DFT results

InGaZnO<sub>4</sub> in the amorphous state, H atom (neighbours Zn at 1.79 Å (which has 4 O), In at 1.97 Å (4 O); nearest O at 2.63 and 2.71 Å) at interstitial H (charge -1; as H on metal; nearest metals Zn at 1.8 Å, In at 2.0 Å, Ga at 2.8 Å, Ga at 3.1 Å and In at 3.2 Å); LAK on r²SCAN geometries (remark: such values missed their lab check, which had only other elements; a learned potential made the glass; usually not the lowest form at this charge); quadrupole coupling C_Q of ²H: 0.055 MHz; field-gradient asymmetry η: 0.12